Calculated properties

ωB97M-V without VV10//ωB97X-D3(BJ) predicts that gaseous CrO2 (name: chromium dioxide) has a net dipole moment of 4.24 D.
PBE0-D3(BJ) gives gaseous Ti(iBu)(OMe)3 a permanent electric dipole moment of 1.67 D, a highest occupied molecular orbital eigenvalue, ε_HOMO of -6.69 eV, a calculated E_gap (HOMO-LUMO) of 6.15 eV, an E_ZPVE of 645.0 kJ/mol, an absolute entropy at 298 K (standard state) of 573 J/(mol K) and a wavenumber of the strongest IR-active mode in the harmonic approximation of 1206 cm⁻¹.
ωB97M-V without VV10//ωB97X-D3(BJ) gives gaseous C2H3 (name: vinyl radical) a net dipole moment of 0.71 D.
scalar-relativistic r²SCAN predicts that a free pair of neutral neon and chromium atoms (lowest state found, positive when the dipole vector (− to +) points toward Cr) has an electric dipole moment μ(r = 2.6 Å) of -0.91 D and an electric dipole moment μ(r = 2.8 Å) of -0.64 D.
scalar-relativistic r²SCAN gives an isolated pair of neutral P and Rb atoms (lowest electronic state found, positive if the Rb end is positive) an electric dipole moment μ(r = 0.2 Å) of 1.41 D, an electric dipole moment μ(r = 0.25 Å) of -2.79 D, an electric dipole moment μ(r = 0.3 Å) of -0.74 D, an electric dipole moment μ(r = 0.35 Å) of 0.84 D, an electric dipole moment μ(r = 0.4 Å) of 1.06 D and an electric dipole moment μ(r = 0.45 Å) of 0.89 D.
scalar-relativistic r²SCAN predicts that an isolated pair of neutral Y and Sn atoms (lowest electronic state found, positive if the Sn end is positive) has an electric dipole moment μ(r = 0.3 Å) of -1.31 D, an electric dipole moment μ(r = 0.35 Å) of -2.51 D, an electric dipole moment μ(r = 0.4 Å) of -0.93 D, an electric dipole moment μ(r = 0.45 Å) of -0.54 D, an electric dipole moment μ(r = 0.5 Å) of -2.91 D and an electric dipole moment μ(r = 0.6 Å) of -4.56 D.
PBE0-D3(BJ) gives gaseous Zr(NMe2)4(NHMe2) a permanent electric dipole moment of 3.58 D, a highest occupied molecular orbital eigenvalue, ε_HOMO of -5.07 eV, a calculated E_gap (HOMO-LUMO) of 4.66 eV, an E_ZPVE of 1101.3 kJ/mol, an absolute entropy at 298 K (standard state) of 707 J/(mol K) and a wavenumber of the strongest IR-active mode in the harmonic approximation of 2946 cm⁻¹.
PBE0-D3(BJ) predicts that gaseous [Cu(Me-amd)]2 (Me-amd: N,N'-dimethylacetamidinato) has a permanent electric dipole moment of 0.01 D, a highest occupied molecular orbital eigenvalue, ε_HOMO of -4.90 eV, a calculated E_gap (HOMO-LUMO) of 4.60 eV, an E_ZPVE of 698.8 kJ/mol, an absolute entropy at 298 K (standard state) of 571 J/(mol K) and a wavenumber of the strongest IR-active mode in the harmonic approximation of 1619 cm⁻¹.
scalar-relativistic r²SCAN predicts that a free pair of neutral hydrogen and palladium atoms (lowest state found, positive when the dipole vector (− to +) points toward Pd) has an electric dipole moment μ(r = 0.05 Å) of 0.31 D, an electric dipole moment μ(r = 0.07 Å) of 0.31 D, an electric dipole moment μ(r = 0.1 Å) of 0.36 D, an electric dipole moment μ(r = 0.125 Å) of 0.40 D, an electric dipole moment μ(r = 0.15 Å) of 0.42 D and an electric dipole moment μ(r = 0.2 Å) of 0.43 D.
scalar-relativistic r²SCAN predicts that a free pair of neutral cobalt and iodine atoms (lowest state found, positive when the dipole vector (− to +) points toward I) has an electric dipole moment μ(r = 1.3 Å) of -0.69 D, an electric dipole moment μ(r = 1.4 Å) of -1.19 D, an electric dipole moment μ(r = 1.5 Å) of -1.51 D, an electric dipole moment μ(r = 1.6 Å) of -2.12 D, an electric dipole moment μ(r = 1.8 Å) of -2.60 D and an electric dipole moment μ(r = 2 Å) of -3.10 D.
PBE0-D3(BJ) gives gaseous [In(NMe2)]2 a permanent electric dipole moment of 0.38 D, a highest occupied molecular orbital eigenvalue, ε_HOMO of -4.99 eV, a calculated E_gap (HOMO-LUMO) of 3.43 eV, an E_ZPVE of 424.1 kJ/mol, an absolute entropy at 298 K (standard state) of 480 J/(mol K) and a wavenumber of the strongest IR-active mode in the harmonic approximation of 2955 cm⁻¹.
PBE0-D3(BJ) predicts that gaseous Al(C2H5)2(CH3) has a molecular dipole of 0.10 D, an orbital energy of the HOMO, ε_HOMO of -6.91 eV, a calculated ΔE_HOMO-LUMO of 6.47 eV, a zero-point energy, E_ZPE of 430.2 kJ/mol and a standard molar entropy S°_m(298 K) of 420 J/(mol K).
ωB97X-D3(BJ) predicts that gaseous RuH(NH2)(chd)(CO)2 (chd: 1,3-cyclohexadiene) has a net dipole moment of 3.45 D.
rev-vdW-DF2 gives gaseous In(C7H14NOS)3 (C7H14NOS has SMILES CC(C)N(C(=O)[S-])C(C)C) (from the crystal with space group P-1, 2 formula units per primitive cell) a permanent electric dipole moment (μ) of 2.19 D, a lowest ω_harm of 9 cm⁻¹, an average indium–oxygen bond length of 2.269 angstrom and an average indium–sulfur bond length of 2.568 angstrom.
scalar-relativistic r²SCAN gives a free pair of neutral beryllium and aluminum atoms (lowest state found, positive when the dipole vector (− to +) points toward Al) an electric dipole moment μ(r = 2 Å) of -0.30 D and an electric dipole moment μ(r = 2.2 Å) of -0.25 D.
ωB97M-V without VV10//ωB97X-D3(BJ) gives gaseous SbH2(SMe) (name: dihydrido(methanethiolato)antimony) a net dipole moment of 1.31 D.
ωB97M-V without VV10//ωB97X-D3(BJ) gives gaseous MgClI (name: chloroiodomagnesium) a net dipole moment of 0.49 D.
ωB97M-V without VV10//ωB97X-D3(BJ) predicts that gaseous TeMe(SH) (name: methyl(sulfanyl)tellurium) has a net dipole moment of 1.63 D.
ωB97X-D3(BJ) predicts that gaseous RuO3(OH)I (remark: a species has a lower, rearranged form) has a net dipole moment of 1.04 D.
ωB97M-V without VV10//ωB97X-D3(BJ) gives gaseous Zn(iPr)2 (name: diisopropylzinc) a net dipole moment of 0.31 D.
ωB97M-V without VV10//ωB97X-D3(BJ) predicts that gaseous AlH2(SMe) (name: dihydrido(methanethiolato)aluminium) has a net dipole moment of 1.38 D.
scalar-relativistic r²SCAN gives a free pair of neutral tellurium and tungsten atoms (lowest state found, positive when the dipole vector (− to +) points toward W) an electric dipole moment μ(r = 0.9 Å) of -2.20 D, an electric dipole moment μ(r = 1 Å) of -1.68 D, an electric dipole moment μ(r = 1.1 Å) of -1.15 D, an electric dipole moment μ(r = 1.2 Å) of -0.82 D, an electric dipole moment μ(r = 1.3 Å) of -0.76 D and an electric dipole moment μ(r = 1.4 Å) of -1.03 D.
ωB97X-D3(BJ) gives gaseous ScBr2I a net dipole moment of 0.20 D.
rev-vdW-DF2 predicts that gaseous Cu(O2CtBu) (from the crystal with space group P-1, 10 formula units per primitive cell) has a permanent electric dipole moment (μ) of 1.35 D.